{"compound": "SrMg(CO3)2", "space_group": "R32", "method": "DFT-HSE06", "calculated minimum vertical gap between the valence and conduction bands [eV]": 6.96, "density [g/cm³]": 3.30, "decomposition energy (negative if stable) [meV per atom]": 28}